Calculated properties

When VOSe (Pmn21) is calculated with r2SCAN+rVV10, the density of states N(E) averaged over approximately EF ± 0.2 eV is 0.503 states/eV per atom, the spin polarization near the Fermi level is 63.39 % and the highest spin moment of any atom is 1.555 μB.
We ran r2SCAN on YAg2 (I4/mmm, No. 139) (at the lattice parameters of ScAg2) and found that its density of states N(E) averaged over approximately EF ± 0.2 eV is 0.351 states/eV per atom and its mean magnitude of the group velocity on the Fermi surface is 6.365 10⁵ m/s.
When HfCr3N4 (Pm-3m, No. 221) is calculated with PBEsol (remark: not the ground state), the density of states N(E) averaged over approximately EF ± 0.2 eV is 0.471 states/eV per atom, the spin polarization near the Fermi level is 45.54 %, the Hill shear modulus is 170.4 GPa, the polycrystalline Young's modulus (Hill) is 419.2 GPa, the elastic tensor component C11 is 560.9 GPa and the elastic tensor component C12 is 107.3 GPa.
We ran revTPSS on TaSnS2 (P63/mmc, No. 194) and found that its density of states N(E) averaged over approximately EF ± 0.2 eV is 0.283 states/eV per atom.
We ran PBE on merenskyite (PdTe2) (+2% (0001) biaxial strain) and found that its density of states N(E) averaged over approximately EF ± 0.2 eV is 0.509 states/eV per atom, its elastic strain energy is 6.356 meV per atom and its average in-plane stress (tensile positive) is 2.115 GPa.
When Ag4AuCuSn2 (Amm2) is calculated with PBEsol, the density of states N(E) averaged over approximately EF ± 0.2 eV is 0.269 states/eV per atom.
We ran RPBE on RhCo4Ag (P-6) and found that its density of states N(E) averaged over approximately EF ± 0.2 eV is 0.866 states/eV per atom, its spin polarization near the Fermi level is -68.33 % and its highest spin moment of any atom is 1.819 μB.
When L12 Pt3Zn (Pm-3m, No. 221) (at the lattice parameters of Pt3Ag) is calculated with SCAN, the density of states N(E) averaged over approximately EF ± 0.2 eV is 0.782 states/eV per atom.
When 1T-NbTe2 (P-3m1, No. 164) (+3% equibiaxial strain in (0001), other strain components zero) is calculated with vdW-DF-C09, the density of states N(E) averaged over approximately EF ± 0.2 eV is 0.728 states/eV per atom, the mean magnitude of the group velocity on the Fermi surface is 3.933 10⁵ m/s, the elastic strain energy is 19.93 meV per atom and the average in-plane stress (tensile positive) is 3.515 GPa.
We ran rSCAN on ZrTi2PtSi4 (Pm) and found that its density of states N(E) averaged over approximately EF ± 0.2 eV is 0.539 states/eV per atom.
When SrCaW2S6 (P4/mmm) is calculated with AM05 (remark: doubtful), the density of states N(E) averaged over approximately EF ± 0.2 eV is 0.319 states/eV per atom.
When a sheet of HfSTe (-0.5% biaxial strain in its plane) is calculated with PBE, the density of states N(E) averaged over approximately EF ± 0.2 eV is 0.203 states/eV per atom, the elastic strain energy is 0.557 meV per atom and the mean normal membrane stress (tension positive) is -0.387 N/m.
We ran r2SCAN on ZrTi3Si2Ge2 (Pm) (+0.8% biaxial strain in the (010) plane) and found that its density of states N(E) averaged over approximately EF ± 0.2 eV is 0.404 states/eV per atom, its elastic strain energy is 1.653 meV per atom and its average in-plane stress (tensile positive) is 2.098 GPa.
When Si5C (I-4m2) (-1% uniaxial strain along [001]) is calculated with revTPSS, the density of states N(E) averaged over approximately EF ± 0.2 eV is 0.053 states/eV per atom.
We ran PBE on a 2D form of ordered ReSe1.5S0.5 and found that its density of states N(E) averaged over approximately EF ± 0.2 eV is 0.264 states/eV per atom.
We ran PBE on CoNiGeSi (Pmn21, No. 31) (at the lattice parameters of NiPtGeSi) and found that its density of states N(E) averaged over approximately EF ± 0.2 eV is 0.433 states/eV per atom.